Simulation summary

Within LAK on r2SCAN geometries, an H atom (of a hydroxyl; nearest O at 0.982 and 1.72 Å; its O has Ga at 1.96 Å (which has 5 O), Ga at 1.99 Å (5 O)) at interstitial H (charge -1; as a hydroxyl; nearest metals Ga at 2.6 Å, Zn at 2.6 Å, Ga at 2.7 Å, Zn at 2.7 Å and In at 3.0 Å) in amorphous InGaZnO4 (cooled at 270 K/ps) (remark: such values missed their lab check, which had only other elements; a learned potential made the glass; it may ionize in a larger cell; metals trap two of the electrons, and in HSE06 such forms are almost never as stable as charge +1; includes a lasting rearrangement of the glass) is found to have a ²H quadrupole coupling constant C_Q of 0.235 MHz and a quadrupole asymmetry parameter η of 0.01.
An H atom (neighbours Ga at 1.59 Å (which has 4 O); nearest O at 2.44 and 2.46 Å) at interstitial H (charge -1; as H on metal; nearest metals Ga at 1.6 Å, Ga at 2.4 Å, Zn at 2.4 Å, Zn at 2.9 Å and In at 3.2 Å) in amorphous indium gallium zinc oxide with an atomic ratio of In:Ga:Zn = 5:1:6 was studied in r²SCAN (remark: such values missed their lab check, which had only other elements; a learned potential made the glass; usually not the lowest form at this charge), where its ²H quadrupole coupling constant C_Q equals 0.065 MHz and its quadrupole asymmetry parameter η equals 0.05.
An H atom (neighbours In at 1.99 Å (which has 4 O), In at 2.21 Å (5 O), In at 2.36 Å (5 O); nearest O at 2.69 and 2.73 Å) at an O vacancy holding two H (charge +2; as one H on metal and a hydroxyl; the missing O was bonded to 4 In; nearest metals In at 2.1 Å, In at 2.2 Å, In at 2.3 Å, In at 2.3 Å and In at 3.4 Å) in amorphous indium gallium zinc oxide with an atomic ratio of In:Ga:Zn = 10:1:1 was studied in LAK on r2SCAN geometries (remark: such values missed their lab check, which had only other elements; a learned potential made the glass), where its ²H quadrupole coupling constant C_Q equals 0.022 MHz and its quadrupole asymmetry parameter η equals 0.75.
An H atom (of a hydroxyl; nearest O at 1.005 and 1.72 Å; its O has In at 2.09 Å (which has 5 O), Zn at 2.21 Å (5 O), In at 2.24 Å (6 O)) at interstitial H (charge +1; as a hydroxyl; nearest metals In at 2.5 Å, In at 2.7 Å, In at 2.7 Å, Zn at 2.8 Å and Zn at 2.9 Å) in amorphous oxide of In and Zn in the atomic ratio 1:1 was studied in HSE06 on r2SCAN geometries (remark: such values missed their lab check, which had only other elements; a learned potential made the glass; includes a lasting rearrangement of the glass), where its ²H quadrupole coupling constant C_Q equals 0.185 MHz and its quadrupole asymmetry parameter η equals 0.12.
An H atom (of a hydroxyl; nearest O at 0.995 and 1.71 Å; its O has Zn at 1.95 Å (which has 4 O), Zn at 2.04 Å (2 O), Zn at 2.08 Å (5 O)) at interstitial H (charge -1; as a hydroxyl; nearest metals Zn at 2.4 Å, Zn at 2.5 Å, Zn at 2.6 Å, Zn at 2.8 Å and Ga at 2.8 Å) in amorphous Ga-Zn oxide (Ga:Zn = 2:1) was studied in HSE06 on r2SCAN geometries (remark: such values missed their lab check, which had only other elements; a learned potential made the glass; metals trap two of the electrons, and in HSE06 such forms are almost never as stable as charge +1; includes a lasting rearrangement of the glass), where its ²H quadrupole coupling constant C_Q equals 0.207 MHz and its quadrupole asymmetry parameter η equals 0.01.
Within HSE06 on r2SCAN geometries, an H atom (neighbours Zn at 1.72 Å (which has 3 O), Zn at 1.75 Å (3 O), Zn at 2.00 Å (2 O); nearest O at 2.49 and 2.79 Å) at an O vacancy holding one H (charge -1; as H on metal; the missing O was bonded to 4 Zn; nearest metals Zn at 1.4 Å, Zn at 1.6 Å, Zn at 1.8 Å, Zn at 2.2 Å and Zn at 3.6 Å) in amorphous Ga-Zn oxide (Ga:Zn = 1:5) (remark: such values missed their lab check, which had only other elements; a learned potential made the glass; metals trap two of the electrons, and in HSE06 such forms are almost never as stable as charge +1) is found to have a ²H quadrupole coupling constant C_Q of -0.040 MHz and a quadrupole asymmetry parameter η of 0.15.
Within HSE06 on r2SCAN geometries, an H atom (neighbours In at 1.91 Å (which has 5 O), In at 2.13 Å (5 O), In at 2.44 Å (5 O); nearest O at 2.61 and 2.68 Å) at an O vacancy holding one H (charge +1; as H on metal; the missing O was bonded to 4 In; nearest metals In at 2.2 Å, In at 2.3 Å, In at 2.4 Å, In at 2.5 Å and In at 3.7 Å) in amorphous oxide of In and Ga in the atomic ratio 1:1 (remark: such values missed their lab check, which had only other elements; a learned potential made the glass) is found to have a ²H quadrupole coupling constant C_Q of 0.045 MHz and a quadrupole asymmetry parameter η of 0.37.
An H atom (neighbours Zn at 1.61 Å (which has 3 O), Zn at 1.65 Å (3 O); nearest O at 2.55 and 2.65 Å) at interstitial H (charge -1; as H on metal; nearest metals Zn at 1.6 Å, Zn at 1.6 Å, In at 2.7 Å, Zn at 3.1 Å and Zn at 3.2 Å) in amorphous indium gallium zinc oxide with an atomic ratio of In:Ga:Zn = 1:3:6 was studied in LAK on r2SCAN geometries (remark: such values missed their lab check, which had only other elements; a learned potential made the glass; usually not the lowest form at this charge; includes a lasting rearrangement of the glass), where its ²H quadrupole coupling constant C_Q equals 0.077 MHz and its quadrupole asymmetry parameter η equals 0.37.